DFT-HSE06 predicts that KFe4HC13O13 [No. 9] has a calculated energy gap of 2.70 eV. DFT-r2SCAN predicts that PdTlCl3 [No. 221] has a nearest-neighbour Pd–Cl distance of 2.47 Å and a nearest-neighbour Tl–Cl distance of 3.49 Å. DFT-r2SCAN predicts that Al3PdRhNiHf3 [No. 174] has a compression modulus of 160 GPa. r2SCAN+rVV10 gives Sr8Sb4OF2 [I4/mmm] an average Bader volume of Sr of 20.1 Å3, an average Bader volume of Sb of 56.4 Å3, an average Bader volume of O of 17.2 Å3 and an average Bader volume of F of 13.6 Å3. DFT-r2SCAN predicts that CaSnO3 [R-3c] has an electric field gradient V_zz at Ca of 4.61 ×10²¹ V/m², a η_Q(Ca) of 0.00, a size of the Ca NMR quadrupolar coupling C_Q of 4.55 MHz, a highest Ca NQR frequency of 0.975 MHz, an electric field gradient V_zz at Sn of 1.95 ×10²¹ V/m² and a η_Q(Sn) of 0.00. DFT-r2SCAN gives PtLaGe [No. 109] a real dielectric function ε_1(633 nm) of -2.8 and an imaginary relative permittivity (2nk) at 633 nm of 12. DFT-HSE06 predicts that Mg3B7O13F boracite has a calculated energy gap of 7.06 eV. DFT-r2SCAN predicts that Al16Pd9Sr2 [No. 71] has an unscreened free-electron (Drude) plasma energy of 4.37 eV, a minimum unscreened plasma energy over polarizations of 2.46 eV, a lowest plasmon energy of 15.59 eV, a negative of the ratio of the real to the imaginary part of the permittivity at 633 nm of 0.70, a solar absorptance α_s (opaque) of 35 % and a fraction of daylight transmitted by a 10-nm-thick film of 35 %.